Within r²SCAN, barium copper sulfide (BaCu2S2) in P-3m1, No. 164 (remark: without LO-TO splitting) is found to have a top zone-centre optical mode of 304 1/cm. intermetallic Ir2AgAuSn8 in I4/mmm, No. 139 (shear strain of +6.75% between the [001] and [100] directions) was studied in r²SCAN (remark: without LO-TO splitting), where its top zone-centre optical mode equals 169 1/cm. Ti2AgAl8 in P4/mmm was studied in GGA-PBEsol (remark: without LO-TO splitting), where its top zone-centre optical mode equals 351 1/cm. Within HSE, intermetallic ZrIn2Ga in I4/mmm, No. 139 (under an applied pressure of 0.5 GPa) (remark: without LO-TO splitting) is found to have a top zone-centre optical mode of 195 1/cm. scandium indium gallium nitride (ScIn2GaN4) in C2/m, No. 12 was studied in r²SCAN (remark: without LO-TO splitting), where its top zone-centre optical mode equals 619 1/cm. Within GGA-PBEsol, Ti3WPd2 in Cmmm (at 4.5 GPa) (remark: without LO-TO splitting) is found to have a top zone-centre optical mode of 272 1/cm. intermetallic AgCu4Al3 in P3m1, No. 156 was studied in GGA-PBEsol (remark: without LO-TO splitting), where its top zone-centre optical mode equals 319 1/cm. Within MACE-MPA-0 (machine-learned potential), magnesium iridium rhodium germanide (Mg4IrRhGe2) in P-6m2, No. 187 (remark: without LO-TO splitting) is found to have a top zone-centre optical mode of 308 1/cm. Within vdW-DF-cx, 1T-TiS2 in P-3m1 (remark: without LO-TO splitting) is found to have a top zone-centre optical mode of 377 1/cm. Within GGA-PBEsol, PbSnSSe in R3m, No. 160 (+1.6% (0001) biaxial strain) (remark: without LO-TO splitting) is found to have a top zone-centre optical mode of 220 1/cm. Within GGA-PBEsol, intermetallic Rb2In2PbSn in P4mm, No. 99 (shear strain of +3.6% between the [001] and [110] directions) (remark: without LO-TO splitting) is found to have a top zone-centre optical mode of 135 1/cm. Within SevenNet-0 (machine-learned potential), sodium silver gold oxide (Na6AgAuO2) in P-6m2, No. 187 (remark: without LO-TO splitting) is found to have a top zone-centre optical mode of 487 1/cm. TiMo2CN2 in P3m1 was studied in r²SCAN (remark: without LO-TO splitting), where its top zone-centre optical mode equals 730 1/cm. Ga6P3As2Sb in P-4m2, No. 115 was studied in GGA-PBEsol (remark: without LO-TO splitting), where its top zone-centre optical mode equals 356 1/cm. Within r²SCAN, Ga3AlP2As2 in P3m1, No. 156 ([1-100] axis strained uniaxially by +2.4%) (remark: without LO-TO splitting) is found to have a top zone-centre optical mode of 415 1/cm. Within rev-vdW-DF2, As2Se3 in P-3m1, No. 164 (+0.8% (0001) biaxial strain) (remark: without LO-TO splitting) is found to have a top zone-centre optical mode of 243 1/cm. Within SevenNet-l3i5+D3(BJ) (machine-learned potential), Lu2CCl2 in R-3m, No. 166 (under an applied pressure of 4.5 GPa) (remark: without LO-TO splitting) is found to have a top zone-centre optical mode of 471 1/cm. Within r²SCAN, TlGaPBi in Cc, No. 9 (remark: without LO-TO splitting) is found to have a top zone-centre optical mode of 340 1/cm. Ta2SiC in Immm, No. 71 was studied in HSE (remark: without LO-TO splitting), where its top zone-centre optical mode equals 779 1/cm. strontium platinum phosphide (SrPtP) in P-6m2, No. 187 was studied in HISS (remark: without LO-TO splitting), where its top zone-centre optical mode equals 316 1/cm. Within SevenNet-l3i5 (machine-learned potential), intermetallic YAuInAl4 in P4/mmm, No. 123 (remark: without LO-TO splitting) is found to have a top zone-centre optical mode of 300 1/cm. Within HISS, titanium zinc nitride (Ti2ZnN) in P63/mmc, No. 194 (remark: without LO-TO splitting) is found to have a top zone-centre optical mode of 633 1/cm. Within HSE, intermetallic ScIrGa2 in Cmcm, No. 63 (under an applied pressure of 6 GPa) (remark: without LO-TO splitting) is found to have a top zone-centre optical mode of 252 1/cm. Within r²SCAN+D3(BJ), KH4WNS4 in I-4 (remark: without LO-TO splitting) is found to have a top zone-centre optical mode of 3215 1/cm.